missing O atom near the interface of amorphous HfO2 with amorphous Al2O3, 3-coordinated site (all Al) in amorphous Al2O3, 4.2 Å away from interface 2 by HISS (remark: one site in one model; shallow levels aren't counted; a nearby site is lower; a lower state of another sort isn't counted; a lower structure may be missing) => most stable defect charge state with the Fermi energy at the amorphous HfO2 valence-band edge 2 e, equilibrium defect charge in the n-type limit, E_F = E_C of amorphous HfO2 0.00 e
H interstitial near the amorphous HfO2/amorphous SiO2 interface, on the a-SiO2 side, 0.8 Å from interface 1, bonds: 1 O at charge +1, 1 Hf at charge -1 by HSE (remark: one site in one model; shallow levels aren't counted; includes a wider rearrangement of the stack) => most stable defect charge state with the Fermi energy at the amorphous HfO2 valence-band edge 1 e, equilibrium defect charge in the n-type limit, E_F = E_C of amorphous HfO2 -1 e